Calculated properties

compound  space group  functional  result
La3Mg2Pd2Si4  Immm  DFT-r2SCAN  average Bader charge of La 1.57 e; average Bader charge of Mg 1.50 e; average Bader charge of Pd -1.10 e; average Bader charge of Si -1.38 e
hexagonal TiTa3B8 (titanium tantalum boride)  P6/mmm  DFT-r2SCAN  Fermi-level density of states 0.25 per eV per atom
orthorhombic SrFeO3 (strontium iron oxide)  C2221  r2SCAN+U  formation energy -2.19 eV/atom
tetragonal Sn5AsTe4  I4/mmm  r2SCAN+rVV10  interband imaginary permittivity ε″ at 0.5 eV 18; interband imaginary permittivity ε″ at 0.75 eV 4.8; interband imaginary permittivity ε″ at 1 eV 13; interband imaginary permittivity ε″ at 1.25 eV 43; interband imaginary permittivity ε″ at 1.5 eV 70; interband imaginary permittivity ε″ at 2 eV 44